MACE-MPA-0 (machine-learned potential) gives a 2D sheet of BiAsSeTe<sub>2</sub> a formation energy per atom of -0.17 eV per atom.
PET-OMat-S (machine-learned potential) gives InAlPSb (space group R3m) a formation energy per atom of -0.23 eV per atom.